First-principles data

Be1 S3 Te2 Zn4 [R3m], +2% (10-10) biaxial strain, out-of-plane dimension fixed; hybrid DFT (HSE06); average nearest-neighbor distance: 2.411 Å; distance from zinc to the closest atom in its first coordination shell: 2.360 Å; longest Zn–neighbour distance in the first coordination sphere: 2.659 Å
B2 Ba3 O12 Ti3 [P-62m], +1.6% (0001) biaxial strain, out-of-plane dimension fixed; DFT (r2SCAN); average nearest-neighbor distance: 1.822 Å; distance from barium to the closest atom in its first coordination shell: 2.762 Å; longest Ba–neighbour distance in the first coordination sphere: 3.316 Å
Al3 Pt1 Ti1 W1 [Amm2], -3% [010] uniaxial strain, lateral dimensions fixed; DFT (r2SCAN); average nearest-neighbor distance: 2.597 Å; distance from tungsten to the closest atom in its first coordination shell: 2.582 Å; longest W–neighbour distance in the first coordination sphere: 3.003 Å
In2 Pt3 W1 [P4/mmm], lattice parameters set to WNi3In2 values; DFT (r2SCAN); average nearest-neighbor distance: 2.663 Å; mean distance d_avg of the 12 nearest atoms from the Pt site: 2.743 Å